Calculated properties

| Compound | Symmetry | Method | Result |
|---|---|---|---|
| Ag₂ZrSr | P4/mmm | PET-OMat-S (machine-learned potential) | G_Hill 21.50 GPa; E_VRH 56.87 GPa; elastic stiffness constant C11 71.44 GPa; elastic stiffness constant C12 46.70 GPa; elastic stiffness constant C13 37.76 GPa; elastic stiffness constant C33 93.79 GPa |
| Sb₂Te₂SeS | P-1 | DFT-LDA | G_Hill 13.43 GPa; E_VRH 34.86 GPa; highest zone-center phonon frequency of the computed cell 274.5 cm-1; mixing energy relative to SbTeSe and SbTeS in the C2/m structure 3.373 meV per atom; Poisson's ratio ν_H in the Hill approximation 0.298; longitudinal wave speed c_L in a polycrystal 2.763 km s⁻¹ |